{"compound": "titanium monosilicide", "space_group": "Cmmm", "system": "(0 1 0) facet, slab thickness = 12.5 Å", "method": "PW91", "remark": "doubtful: it includes the strain energy of another functional's geometry", "surface energy [J/m²]": 1.10}
{"compound": "matlockite-type PbFBr", "system": "(1 0 0) facet, slab thickness = 4.1 Å", "method": "rev-vdW-DF2", "remark": "doubtful: it includes the strain energy of another functional's geometry", "surface energy [J/m²]": 0.30}
{"compound": "GaNaTe2", "space_group": "I4/mcm", "system": "(1 0 1) facet, slab thickness = 7.8 Å", "method": "GGA-PBEsol", "surface energy [J/m²]": 0.41}
{"compound": "δ-WN", "space_group": "P-6m2", "system": "(11-20) surface, 10.0 Å film", "method": "WC", "remark": "doubtful: it includes the strain energy of another functional's geometry", "surface energy [J/m²]": 2.03}
{"compound": "RuCoGeSi", "space_group": "P21", "system": "(001) surface, 9.4 Å film", "method": "MACE-MPA-0 (machine-learned potential)", "surface energy [J/m²]": 1.78}
{"compound": "Zn3CdMg2O6", "space_group": "P31m", "system": "(10-10) facet, slab thickness = 9.9 Å", "method": "DFT-LDA", "remark": "doubtful: it includes the strain energy of another functional's geometry", "surface energy [J/m²]": 1.49}
{"compound": "MoRu", "space_group": "P-6m2", "system": "(11-20) surface, 8.3 Å film", "method": "r2SCAN meta-GGA", "remark": "doubtful: it includes the strain energy of another functional's geometry", "surface energy [J/m²]": 2.70}
{"compound": "Al5Ga", "space_group": "C2/m", "system": "(1 0 0) facet, slab thickness = 6.0 Å", "method": "PET-OMAD-S (machine-learned potential)", "surface energy [J/m²]": 1.07}
{"compound": "hexagonal cadmium(II) telluride", "system": "(10-10) facet, slab thickness = 12.1 Å", "method": "GGA-PBE", "surface energy [J/m²]": 0.18}
{"compound": "ordered In0.5Ga0.5P0.5Sb0.5", "space_group": "R3m", "system": "(11-20) facet, slab thickness = 4.3 Å", "method": "MACE-MPA-0 (machine-learned potential)", "surface energy [J/m²]": 0.27}
{"compound": "ordered GaAs0.4Sb0.6", "space_group": "R3m", "system": "(11-20) facet, slab thickness = 6.3 Å", "method": "GGA-PBE", "remark": "doubtful: it includes the strain energy of another functional's geometry", "surface energy [J/m²]": 0.46}
{"compound": "CdNiCoGe", "space_group": "P4mm", "system": "(1 1 0) facet, slab thickness = 8.0 Å", "method": "DFT-LDA", "remark": "doubtful: it includes the strain energy of another functional's geometry", "surface energy [J/m²]": 1.41}
{"compound": "rock-salt lanthanum monoantimonide", "space_group": "Fm-3m", "system": "(0 0 1) facet, slab thickness = 9.8 Å", "method": "r2SCAN+D4", "surface energy [J/m²]": 0.62}
{"compound": "ordered AlP0.25As0.75", "space_group": "Cm", "system": "(0 1 0) facet, slab thickness = 7.9 Å", "method": "PET-OMat-S+D3(BJ) (machine-learned potential)", "surface energy [J/m²]": 0.91}
{"compound": "LiI", "space_group": "Fm-3m", "system": "(110) surface, 4.2 Å film", "method": "RPBE", "remark": "doubtful: it includes the strain energy of another functional's geometry", "surface energy [J/m²]": 0.03}
{"compound": "NiPdGe", "space_group": "P4/nmm", "system": "(0 0 1) facet, slab thickness = 6.2 Å", "method": "r2SCAN meta-GGA", "surface energy [J/m²]": 1.16}